Calculated properties

formula & space group & theory & ΔE$_{f}$ [eV atom⁻¹] \\
\hline
Hf$_{2}$W$_{2}$N$_{5}$ & C2/m & PET-OMat-S (machine-learned potential) & -1.00 \\